Simulation summary

Task: estimate the HSE06 result for a pair made of Hf-site La and Hf-site Ta in m-hafnium oxide (charge -1, spin 1/2, about C1 symmetry, nucleus: Ta with 7 O at 1.98 to 2.25 Å, part of the defect and with the most spin) (remark: transition-metal guests' couplings missed their lab check; much of the isotropic part may be the PAW potential's error; the PAW potential made test molecules' isotropic parts too large; the orbital term is left out, and may be large; the isotropic part lacks core polarization; in a test radical the isotropic part was over 25% off the all-electron value).
Answer: ¹⁸¹Ta principal hyperfine constant of smallest magnitude -344 MHz, intermediate-magnitude principal value of the ¹⁸¹Ta hyperfine coupling tensor -430 MHz and principal ¹⁸¹Ta hyperfine coupling constant (largest in magnitude) -599 MHz